{"compound": "rubidium mercury bromide (RbHgBr3)", "space_group": "Pm-3m, no. 221", "method": "TPSS", "average volume per atom [Å³/atom]": 35.9}